compound; symmetry; system; theory; remark; defect formation enthalpy ΔHf [eV]
Sc₃Ir₂Ga₃; P31m, No. 157; Ir_Sc (q = 0), 24-atom cell, from the pure elements; PBEsol; -; 1.4
SnGeSeTe; Pm, No. 6; V_Ge (q = 0), 32-atom cell, from the pure elements; PBEsol; -; 0.6
Hf₄TaSe₁₀; C2/m, No. 12; Hᵢ (q = 0), 30-atom cell, from the pure elements; vdW-DF; doubtful: it includes the strain energy of another functional's geometry; 0.8
SnGe2Si3N8; R-3m; neutral Ge-on-Si antisite, 28-atom cell, from the pure elements; PET-OMAD-S+D3(BJ) (machine-learned potential); -; 2.6
Sc₆As₅Se; C2/m, No. 12; Se_As (q = 0) (site 3 of 3), 36-atom cell, from the pure elements; optB88-vdW; doubtful: it includes the strain energy of another functional's geometry; -0.7
Ni₉InSn₂; P4/mmm, No. 123; V_Sn (q = 0), 48-atom cell, from the pure elements; r2SCAN; -; 3.0
Ba₄CaF₁₀; I4/m, No. 87; Ca_Ba (q = 0), 30-atom cell, from the pure elements; optB88-vdW; doubtful: it includes the strain energy of another functional's geometry; 0.2
HfV₆P₄; P6̄m2, No. 187; neutral vanadium antisite on the P site (9-fold site), 33-atom cell, from the pure elements; r2SCAN+SOC; doubtful: it includes the strain energy of another functional's geometry; 4.5
AgBiW₂O₈; I4̄, No. 82; Liᵢ (q = 0), 24-atom cell, from the pure elements; r2SCAN; -; -0.5
CsAuCdSe2; C2/m; neutral Cd vacancy, 30-atom cell, from the pure elements; PBEsol; -; 2.7
Ta₄NbMo₂C₇; Cm, No. 8; V_C (q = 0) (next to 1 Mo, 2 Nb and 3 Ta), 42-atom cell, from the pure elements; r2SCAN+SOC; -; 0.3
SnGe; Cm, No. 8; Hᵢ (q = 0), 36-atom cell, Ge-rich; PBEsol; -; 0.9
Cd₅Zn₃Se₈; Cm, No. 8; Cd_Zn (q = 0) (site 1 of 3), 32-atom cell, from the pure elements; r2SCAN+D4; -; 0.1
VCoSi; P-62m; neutral Si vacancy (next to 3 Co and 6 V), 27-atom cell, from the pure elements; PBEsol; -; 3.7
Rb₂PdPtO₄; Pm, No. 6; V_O (q = 0) (site 1 of 2), 32-atom cell, from the pure elements; HSE06; doubtful: it includes the strain energy of another functional's geometry; 2.2
SrAu₄Zn₆; P6̄m2, No. 187; V_Zn (q = 0) (11-fold site), 33-atom cell, from the pure elements; TM; doubtful: it includes the strain energy of another functional's geometry; 1.2
BaMgGe; P2₁3, No. 198; V_Ba (q = 0), 24-atom cell, from the pure elements; r2SCAN+D3(BJ)-ATM; doubtful: it includes the strain energy of another functional's geometry; 3.8
BaMnFeAs₂; I4̄m2, No. 119; V_As (q = 0), 25-atom cell, from the pure elements; r2SCAN+rVV10; doubtful: it includes the strain energy of another functional's geometry; 2.6
HfZrS₃Te; P3̄m1, No. 164; V_S (q = 0) (site 2 of 3), 36-atom cell, from the pure elements; r2SCAN; doubtful: it includes the strain energy of another functional's geometry; 4.3
GaAlP₂; C2, No. 5; V_Al (q = 0) (site 1 of 4), 32-atom cell, from the pure elements; HSE06; doubtful: it includes the strain energy of another functional's geometry; 5.8
In₂GaAl₃P₆; Pm, No. 6; V_Al (q = 0) (site 1 of 3), 24-atom cell, from the pure elements; PBEsol; doubtful; 4.6
InGa6P3Sb4; Cm; neutral P-on-Ga antisite (site 3 of 6), 42-atom cell, from the pure elements; PBEsol; -; 1.9
La₂Pd₄InAl₃; C222, No. 21; V_Al (q = 0) (5-fold site), 30-atom cell, from the pure elements; r2SCAN+SOC; doubtful: it includes the strain energy of another functional's geometry; 1.9
Hf₆NbC₄N₃; Cm, No. 8; V_Hf (q = 0) (site 5 of 6), 42-atom cell, from the pure elements; PBEsol; -; 6.0
HfTiAl4; F-43m; neutral Ti-on-Hf antisite, 48-atom cell, from the pure elements; r2SCAN; -; 0.4
PtNi4; I4/m; neutral Pt vacancy, 30-atom cell, Ni-rich; SOGGA11; doubtful: it includes the strain energy of another functional's geometry; 0.9
Cd₃ZnS₄; Cc, No. 9; Hᵢ (q = 0), 32-atom cell, from the pure elements; r2SCAN+rVV10; doubtful: it includes the strain energy of another functional's geometry; 2.2
Rb₂PdSSe; Imm2, No. 44; V_Pd (q = 0), 35-atom cell, from the pure elements; r2SCAN; -; 2.6
Mg₄RhAu₂Ag; R3̄m, No. 166; V_Au (q = 0), 32-atom cell, from the pure elements; TPSS; doubtful: it includes the strain energy of another functional's geometry; 1.7
Zr₇C₂N₅; P1̄, No. 2; V_Zr (q = 0) (next to 6 N), 28-atom cell, from the pure elements; optB88-vdW; doubtful: it includes the strain energy of another functional's geometry; 3.4
Hf₃Co₄Ge₂Si₂; Immm, No. 71; Ge_Co (q = 0), 33-atom cell, from the pure elements; r2SCAN; -; 1.2
HfSbSe₄; C2/m, No. 12; Sb_Hf (q = 0), 36-atom cell, from the pure elements; MACE-MPA-0 (machine-learned potential); doubtful: it includes the strain energy of another functional's geometry; 3.7